DFT results

Y2Mo3O12 in Pba2 | r2SCAN | net magnetization: 0.00 μB per atom
Ag16Cd7Ge8TcTe8Se24 in #8 | r2SCAN | net magnetization: 0.00 μB per atom
FeV2O6 in #15 | r2SCAN+U | net magnetization: 0.00 μB per atom
SmPdSn in Pnma | r2SCAN (remark: 4f moments left out) | net magnetization: 0.00 μB per atom
Sr2NiH5 in #107 | r2SCAN+rVV10 | net magnetization: 0.00 μB per atom
PrCu2Ge2 in #139 | r2SCAN (remark: 4f moments left out) | net magnetization: 0.00 μB per atom
Cs6CdSe4 in P63mc | r2SCAN | net magnetization: 0.00 μB per atom
Sc2BC2 in I4/mmm | optB86b-vdW | net magnetization: 0.00 μB per atom
Sr8V6O19 in #38 | r2SCAN (remark: the magnetic order is undecided) | net magnetization: 0.00 μB per atom
MgCd2ZnTe4 in #82 | HSE06+D3 | net magnetization: 0.00 μB per atom
K3Pd3P2 in #166 | r2SCAN | net magnetization: 0.00 μB per atom
Mg3Si2 in #127 | r2SCAN | net magnetization: 0.00 μB per atom